Ni3Al (trinickel aluminide) (Pm-3m, #221), diffusion of interstitial Br, on the way Br takes a site of Ni and pushes that atom out, at the highest saddle for diffusion in three dimensions, Br next to 5 Ni and 2 Al, host Ni displaced off the lattice sites by r2SCAN (remark: run without spin, though r2SCAN would give the crystal moments) => lower vibrational energy ħω of Br perpendicular to the migration path (host atoms fixed) 28 meV, upper local-mode energy ħω_⊥ of bromine transverse to the path (frozen host) 35 meV